DFT results

| compound | symmetry | functional | remark | relative total energy (Fdd2 phase taken as zero) [meV/atom] |
|---|---|---|---|---|
| GeSe2 | No. 164 | PET-OMAD-S (machine-learned potential) | doubtful: it includes the strain energy of another functional's geometry | 58.15 |